DFT results

Ba2MgAs2 (space group Ibam) was studied in DFT-PBE, where its E_form equals -1.06 eV per atom.
Within rev-vdW-DF2, TlAs4O6F (space group P1) is found to have an E_form of -1.30 eV per atom.
Within DFT-PBE, ZrFe4Co6Pd (space group P4/mmm) is found to have an E_form of -0.14 eV per atom.
Sc3Zr2TiSi4 (space group P-4n2) was studied in DFT-PBE, where its E_form equals -0.78 eV per atom.